Calculated properties

| crystal | space group | case | functional | remark | result |
|---|---|---|---|---|---|
| H interstitial in amorphous In<sub>2</sub>O<sub>3</sub> | - | 180-atom sample no. 2 | r2SCAN + transition-state theory | a learned potential made the glass; the activation energy is too high, to judge by measurements | log10 D<sub>0</sub> (cm²/s), q = +1, 100–400 °C -1.2 |
| MgCl2(10-14) | - | reaction Mg* + PF3(g) → Mg(PF3)* at a top Mg atom (originally bonded to 5 Cl), 1.56 nm² cell | ωB97M-V//r2SCAN+rVV10 | not checked against measurements | energy of reaction for ligand uptake -0.37 eV |
| Hf substituting for Zn at the 180° domain wall on (21-30) in wurtzite ZnO | - | an IDB* with a kink every 2½ cells, whose step moves those kinks, charge +2, one defect per 89 Å² of wall | LDA on r2SCAN+rVV10 geometries | not checked against measurements; uncorrected for its images' field, which can attract the wall | energy of attraction between the defect and the domain wall (negative if they repel) 0.306 eV; unsigned energy difference of the defect between the two domains 0.001 eV |
| the reaction SiCl4* → SiCl3* + Cl* on Si-terminated tetragonal MoSi2(112) precovered with 5.6 I per nm² | - | 1.24 nm² cell | optB88-vdW//rev-vdW-DF2 | the same calculation in rev-vdW-DF2 missed its lab check on clean surfaces' barriers; the barrier may be too high, as the path starts above the reactants' lowest state; the surface itself rearranges; the layer rearranges into a higher form than its reference, and a lower one may exist; the search may have missed a lower arrangement of the layer | transition-state energy relative to the gas-phase reactant 1.73 eV |
| a-SiO<sub>2</sub> on a-InGaZnO<sub>4</sub> | - | O atom (bonded to 2 Ga at 1.85 to 1.86 Å and 1 In at 2.20 Å; 2.5 Å from the defect's centre; 2.4 Å into the amorphous InGaZnO4 from the interface) at an O vacancy with 2 N in place of 2 O beside it (charge +2; 1.1 Å into the amorphous InGaZnO4 from the interface) in a stack | PBEsol ΔSCF on HSE06 geometries | atoms' shifts narrowly missed their lab check; one small model of the interface; includes a wider rearrangement of the stack; an unsure alignment | ΔBE(O 1s) vs. the interior mean of defect-free amorphous InGaZnO<sub>4</sub> 0.76 eV; initial-state component of the O 1s binding-energy shift, referenced to the average peak position inside the pristine a-InGaZnO<sub>4</sub> 0.50 eV; screening contribution to the O 1s binding-energy shift with respect to the average inside the a-InGaZnO<sub>4</sub> without the defect 0.26 eV |
| a-TiSi<sub>2</sub>O<sub>6</sub> | - | reaction Si-O + H2O → Si-OH + H-O of one molecule with one Si-O bond, at one 1.61 Å bond picked as typical, with the attacked Si bonded to 4 O, and the leaving O to 1 Si and 1 Ti at an angle of 139° to the bond | PBE0-D3(BJ) on r2SCAN+rVV10 geometries | barely checked against measurements; a learned potential made the glass; other bonds change too; probably about 0.2 eV too low, to judge by coupled cluster on molecules; the search is unsure in glasses with a metal; the attacked bond doesn't fully break; a higher saddle may lie on the way | activation energy E<sub>a</sub> from the lowest-energy pre-reaction state at the bond 1.43 eV |
| TiN(111), with a full layer of NH in the places of the next N | - | O atom (in CH3O3S, which has no bond to the surface; bonded to S; accepting an H bond from N; one of 3 alike) of reacted MeSO3H (split into CH3O3S (with no bond to the surface) and H (on N)), coverage 1.08 per nm² | PBEsol ΔSCF on r2SCAN+rVV10 geometries | not checked against measurements; an idealized termination; other products may be lower; the hole is probably overscreened in this small cell | core-level O 1s binding-energy shift (relative to O bonded to S in gaseous MeSO3H, after adding the adsorbate-free surface's work function) -4.48 eV |
| hydroxylated (101) face of α-cristobalite SiO<sub>2</sub> with 4.9 OH nm⁻² present as single silanols | - | band of the symmetric Ga-C stretch of CH3 bonded to Ga (mixed with the Ga-O stretch of O bonded to Ga and Si; motion of the slab's own bonds; 2 modes per cell) at the reacting site after the step O-H* + GaMe3 → O-GaMe2* + CH4, 1.6 nm² cell | rev-vdW-DF2 | such values missed their lab check in r2SCAN+rVV10; the product may have lower forms; less sure, as it couples to atoms that were held | intensity-weighted ⟨ν̃_harm⟩ 545 cm-1 |
| Br/Si(100)-(2×1) (two Br per dimer, one on each atom) | - | one impact of a neutral 25 eV Br atom, incident along the normal, on a line that passes 0.93 Å from Br 2.1 Å above the top and 0.70 Å from Si at the top, slab at 0 K | r2SCAN molecular dynamics | not checked against measurements; a longer run might end differently; one trajectory, not a mean | N<sub>broken</sub> (slab bonds, final) 0.00 |
| GaInZnO<sub>4</sub> | R3m | Sr atom occupying a Zn lattice site, ordered model, neutral | DFT (PBEsol) | its small supercell probably lowers the symmetry | on-site force constant of Sr along the softest direction 10.7 eV/Å²; Sr self-force constant in the principal direction of intermediate stiffness 10.8 eV/Å²; maximum principal value of the onsite force-constant tensor Φ<sub>ii</sub> of the strontium atom 16.7 eV/Å² |
| Al<sub>8</sub>SbAs<sub>7</sub> | F-43m | Re atom occupying an Al lattice site, an ordered alloy, on the 16e site with 3 As + 1 Sb neighbours at a mean 2.49 Å, with the pure elements as reservoirs | HSE06 hybrid DFT | a hybrid suits this metal reservoir poorly; not checked against measurements | formation energy with the Fermi level at midgap 3.86 eV; energetically most favorable charge state, Fermi level halfway between VBM and CBM 0.00 e; defect formation energy at the valence band maximum (q = +2) 3.09 eV; defect formation energy at the valence band maximum (q = +1) 3.21 eV; defect formation energy at the valence band maximum (q = 0) 3.86 eV |
| bare C54-TiSi2(001) | - | surface Ti atom (bonded to 7 Si, and to O of the adsorbate; 0.1 Å below the adsorbate-free surface's top heavy atom) beside reacted W(CO)6 (split into C6O5W (on Si and Ti) and O (on Si and Ti)), coverage 0.64 per nm² | r2SCAN ΔSCF on r2SCAN+rVV10 geometries | its lab check passed, but had no case like this; the thin slab distorts; the surface is metastable, as it has a lower form; other products may be lower | Ti 2p3/2 BE shift from the substrate signal 0.47 eV; initial-state component of the Ti 2p3/2 binding energy shift with respect to the substrate line 0.80 eV; Ti 2p3/2 core-level shift from the substrate line (final-state part only) -0.33 eV |